According to r2SCAN, SrZnOS (space group P63mc) has a shear modulus of 34 GPa and a Young's modulus of 87 GPa. According to r2SCAN+U, Ni3O4 (space group Cmmm) has a shear modulus of 88.7 GPa and a Young's modulus of 226 GPa.